Simulation summary

monoclinic MgPb2SnTe3S (Pm) was studied in r²SCAN+rVV10 (remark: doubtful: the cell and its end members may not have kept one structure), where its energy of mixing from MgPb2SnTe4 and MgPb2SnS4 in the P2/m structure equals 17.05 meV/atom.